First-principles data

triiron carbide, slab cut parallel to the (100) plane, around 8 Å in thickness; DFT (r2SCAN); work function: 4.01 eV
alpha-cristobalite silicon(IV) oxide, (0 0 1) face, 8.8 Å thick; HSE06@PBE; conduction band minimum below the vacuum level: 3.92 eV; vs experiment: SiO2 (amorphous): electron affinity 0.9 eV (300 K, approximate)
PtNiCuAl2 (P3m1); SevenNet-0 (machine-learned potential); isotropic shear modulus μ (Hill approximation): 37.70 GPa; modulus of elasticity (Hill average): 103.8 GPa; single-crystal elastic constant C11: 194.2 GPa; single-crystal elastic constant C12: 123.4 GPa; single-crystal elastic constant C13: 94.03 GPa; single-crystal elastic constant C33: 247.9 GPa
Sn3GeO8 (Immm), Ga substituting for Sn (site 2 of 2), 1 in 6; r2SCAN+D3(BJ) (remark: doubtful); total magnetic moment per cell: 0.167 μ_B; largest on-site spin moment: 0.037 μ_B
TaWMo (Amm2), (0 1 0) face, 9.0 Å thick; DFT (r2SCAN); average nearest-neighbor distance ⟨d_NN⟩: 2.715 Å; z_max − z_min of the slab's atomic positions: 6.766 Å; minimum distance between any two atoms: 2.679 Å
ordered Ta0.8Nb0.2C (R-3m), B substitutional on C (B_C) (site 2 of 3), 6.67% B-doped; DFT (PBEsol); electronic density of states near the Fermi level (within about 0.4 eV): 0.321 states/eV per atom
L10 PdPt (P4/mmm), (101) surface, 11.4 Å film; EAM (force field); surface formation energy: 1.90 J m-2
In3Al2P5 (Cm); GFN1-xTB (tight binding); V/N: 24.5 Å^3/atom
Hf2ZrS5Se (Cm); DFT (PBE) (remark: doubtful); electron effective mass: 0.54 m_e
Hf2ZrS2Se4 (Cm), Br substitutional on S (Br_S), 1 of 6 replaced; rVV10 (remark: doubtful); energy of substitution: 0.14 eV
Ta2Fe2BiSb (P-4m2); rSCAN; electron effective mass: 0.38 m_e
PbSnSe2Te (R3m), atomically thin sheet, layer count 2; rVV10; average nearest-neighbor distance ⟨d_NN⟩: 2.896 Å; thickness between the outermost atoms: 17.62 Å; average interlayer spacing: 10.02 Å